Computed values

Calculations on an unsupported ultrathin film of rutile-phase SnO₂ (P42/mnm) consisting of 6 cation planes parallel to (110) (2×1 cell, bare, doped with 2 Ga for Sn and 1 O vacancy per 43 Å² cell, dopants in the outermost cation layer) with r2SCAN on r2SCAN+rVV10 geometries (remark: the same calculation in r2SCAN+rVV10 missed its lab check) yield a Ga segregation energy relative to the film centre, negative when favourable of -0.578 eV per Ga.